Computed values

With r2SCAN+rVV10, we obtain for a rhombohedral GeSb2Te4(0001)/trigonal MgO2H2(0001) stack a work per unit area to separate the interface into two free surfaces of 0.24 J/m², a smallest cross-interface atomic separation of 2.62 Å and an interfacial dipole of 0.23 eV.

Calculations on the 2D heterostructure Mo0.25W0.75Te2/MoSeS with r2SCAN+rVV10 with HSE06 band edges yield a CBO (Mo0.25W0.75Te2 − MoSeS) of 0.656 eV.

Calculations on a tetragonal Pt2Si(112)/cubic CdTe(110) stack with r2SCAN+rVV10 yield a smallest cross-interface atomic separation of 2.69 Å and an interfacial dipole of 0.93 eV.

Calculations on Co(0001)/MgO(001) with r2SCAN+rVV10 (remark: this method failed a lab check: a work of adhesion's change between two substrates) yield a reversible work per unit area to separate the interface into two free surfaces of 0.97 J/m², a work of adhesion (lesser of the work of separation and twice the metal surface energy) of 0.97 J/m² and a θ_c of 128 degrees.

With r2SCAN+rVV10, we obtain for tetragonal CdZnTe2(001) [zincblende (100)] covered by tetragonal ZnSnSb2(100), coincidence cell 3 (remark: not checked against measurements) a VBO (ZnSnSb2 − CdZnTe2) of 0.50 eV and a CBO (ZnSnSb2 − CdZnTe2) of -0.56 eV.

With r2SCAN+rVV10 with HSE06 band edges, we obtain for rhombohedral KNdTe2(10-14) covered by cubic Rb3AuO(110) (remark: 4f levels left out) a VBO (Rb3AuO − KNdTe2) of 0.42 eV and a CBO (Rb3AuO − KNdTe2) of -0.19 eV.

Calculations on monoclinic Ga2Se3(010) covered by SiC(110) (F-43m) with r2SCAN+rVV10 with HSE06 band edges yield a VBO (SiC − Ga2Se3) of -0.32 eV and a CBO (SiC − Ga2Se3) of -0.15 eV.

Calculations on Ir(001)/LaAlO3(10−14) with r2SCAN+rVV10 (remark: this method failed a lab check: a work of adhesion's change between two substrates) yield a reversible work per unit area to separate the interface into two free surfaces of 1.60 J/m², a work of adhesion (lesser of the work of separation and twice the metal surface energy) of 1.60 J/m² and a θ_c of 123 degrees.

With r2SCAN+rVV10, we obtain for a tetragonal YSi2(001)/trigonal BaMg2P2(10-11) stack a smallest cross-interface atomic separation of 2.28 Å and an interfacial dipole of 1.94 eV.

Calculations on a tetragonal NbGa3(001)/cubic TbMg(100) stack with r2SCAN+rVV10 yield a work per unit area to separate the interface into two free surfaces of 3.13 J/m², a smallest cross-interface atomic separation of 2.92 Å and a ΔΦ (NbGa3 relative to TbMg) of 1.75 eV.

With r2SCAN+rVV10 with HSE06 band edges, we obtain for Mo(110)/1L phosphorene (remark: the sheet didn't stay whole; this method failed a lab check: a barrier's change between two contacts, against spectra) an E_c − E_F at the interface of 0.628 eV and an E_F − E_v at the interface of 0.889 eV.

Calculations on the 4H-SiC/amorphous Ti0.7Al0.3O1.85 interface with dielectric-dependent PBE0 (remark: a learned potential made the glass) yield a calculated energy gap of the insulator of 5.290 eV.

With r2SCAN+rVV10 with HSE06 band edges, we obtain for P4/nmm Ta2Se(001) on F-43m AlSb(110) (remark: this method failed a lab check: a barrier's change between two metals on one substrate) an E_c − E_F at the interface of 0.62 eV and an E_F − E_v at the interface of 0.93 eV.

With r2SCAN+rVV10, we obtain for a cubic Bi4Si3O12(110)/trigonal Hf2N2S(01-11) stack a work per unit area to separate the interface into two free surfaces of 0.75 J/m², a smallest cross-interface atomic separation of 2.23 Å and an interfacial dipole of -0.35 eV.

With r2SCAN+rVV10 with HSE06 band edges, we obtain for K(110) on Ta2O5(100) (B-type pentoxide structure) an E_c − E_F at the interface of 0.38 eV.

Calculations on Pm-3m CoGa(110) on I41/amd CaCrO4(100) with r2SCAN+rVV10 with HSE06 band edges (remark: this method failed a lab check: a barrier's change between two metals on one substrate) yield an E_c − E_F at the interface of 0.29 eV and an E_F − E_v at the interface of 3.27 eV.